Computed values

Calculations on BaF2 [P63/mmc] (at 16 GPa) with r2SCAN yield a photon energy at which the absorption coefficient reaches 10 μm⁻¹ of 8.107 eV, a reflectance (589 nm) of 6.738 %, an index of refraction at 589 nm of 1.701, a k (589 nm) of 0.000, an index of refraction at 193 nm of 1.864 and a k (193 nm) of 0.000. Experiment gives BaF2 (Fm-3m) at ambient pressure a refractive index of 1.42 (at 10000 nm).
With PBEsol, we obtain for elpasolite Rb$_2$KYF$_6$ [Fm$\bar{3}$m, #225] a photon energy at which the absorption coefficient reaches 10 μm⁻¹ of 7.734 eV, a reflectance (589 nm) of 3.774 %, an index of refraction at 589 nm of 1.482, a k (589 nm) of 0.000, an index of refraction at 193 nm of 1.677 and a k (193 nm) of 0.047.
Calculations on HfSn4S4Se6 [P3m1] with r2SCAN+D3(BJ) yield a photon energy at which the absorption coefficient reaches 10 μm⁻¹ of 2.162 eV, a reflectance (589 nm) of 32.07 %, an index of refraction at 589 nm of 3.561, a k (589 nm) of 0.408, an index of refraction at 193 nm of 2.222 and a k (193 nm) of 2.579.
Calculations on orthorhombic HfTi$_2$SiO$_8$ [Pmmn, #59] with HSE06 yield a photon energy at which the absorption coefficient reaches 10 μm⁻¹ of 4.311 eV, a reflectance (589 nm) of 15.23 %, an index of refraction at 589 nm of 2.280, a k (589 nm) of 0.000, an index of refraction at 193 nm of 1.984 and a k (193 nm) of 0.860.
With PBEsol, we obtain for rhombohedral rubidium hexafluorotantalate(V) (RbTaF$_6$) [R$\bar{3}$m, #166] a photon energy at which the absorption coefficient reaches 10 μm⁻¹ of 6.612 eV, a reflectance (589 nm) of 4.153 %, an index of refraction at 589 nm of 1.512, a k (589 nm) of 0.000, an index of refraction at 193 nm of 2.027 and a k (193 nm) of 0.016.
Calculations on trigonal AlGeP [P3m1, #156] with B1WC yield a photon energy at which the absorption coefficient reaches 10 μm⁻¹ of 2.900 eV, a reflectance (589 nm) of 29.57 %, an index of refraction at 589 nm of 3.368, a k (589 nm) of 0.223, an index of refraction at 193 nm of 1.769 and a k (193 nm) of 3.071.
With mBJ, we obtain for Hg3ZnS3Te [Pm] a photon energy at which the absorption coefficient reaches 10 μm⁻¹ of 2.509 eV, a reflectance (589 nm) of 22.50 %, an index of refraction at 589 nm of 2.763, a k (589 nm) of 0.317, an index of refraction at 193 nm of 2.459 and a k (193 nm) of 1.282.
Calculations on NaIF6 [R-3m] with PBEsol yield a photon energy at which the absorption coefficient reaches 10 μm⁻¹ of 3.767 eV, a reflectance (589 nm) of 7.678 %, an index of refraction at 589 nm of 1.767, a k (589 nm) of 0.000, an index of refraction at 193 nm of 1.771 and a k (193 nm) of 0.812.
Calculations on tetragonal YAlO$_2$S [P4mm, #99] with PBE0 yield a photon energy at which the absorption coefficient reaches 10 μm⁻¹ of 6.321 eV, a reflectance (589 nm) of 11.46 %, an index of refraction at 589 nm of 2.024, a k (589 nm) of 0.000, an index of refraction at 193 nm of 2.846 and a k (193 nm) of 0.238.
With r2SCAN, we obtain for cubic potassium cadmium trifluoride [Pm$\bar{3}$m, #221] (fixed RbCdF$_3$ cell) a photon energy at which the absorption coefficient reaches 10 μm⁻¹ of 5.848 eV, a reflectance (589 nm) of 3.622 %, an index of refraction at 589 nm of 1.470, a k (589 nm) of 0.000, an index of refraction at 193 nm of 1.713 and a k (193 nm) of 0.283. Experiment gives unstrained KCdF3 (Pnma) a refractive index of 1.46 (at 589 nm).
With DD-r2SCANH, we obtain for monoclinic Ca$_3$MgZn$_2$N$_2$As$_2$ [Pm, #6] a photon energy at which the absorption coefficient reaches 10 μm⁻¹ of 2.739 eV, a reflectance (589 nm) of 27.48 %, an index of refraction at 589 nm of 3.201, a k (589 nm) of 0.095, an index of refraction at 193 nm of 1.639 and a k (193 nm) of 1.794.
Calculations on orthorhombic GaSc$_2$N$_3$ [Imm2, #44] with r2SCAN yield a photon energy at which the absorption coefficient reaches 10 μm⁻¹ of 3.768 eV, a reflectance (589 nm) of 20.10 %, an index of refraction at 589 nm of 2.625, a k (589 nm) of 0.000, an index of refraction at 193 nm of 2.190 and a k (193 nm) of 2.135.
With GAM, we obtain for Ba2OTe [P4/nmm] a photon energy at which the absorption coefficient reaches 10 μm⁻¹ of 2.721 eV, a reflectance (589 nm) of 21.72 %, an index of refraction at 589 nm of 2.745, a k (589 nm) of 0.048, an index of refraction at 193 nm of 1.221 and a k (193 nm) of 1.557.
With r2SCAN, we obtain for wolframite-type nickel(II) tungstate ((010) biaxial strain, ε = +2%) a photon energy at which the absorption coefficient reaches 10 μm⁻¹ of 3.025 eV, a reflectance (589 nm) of 22.93 %, an index of refraction at 589 nm of 2.836, a k (589 nm) of 0.064, an index of refraction at 193 nm of 1.642 and a k (193 nm) of 1.199.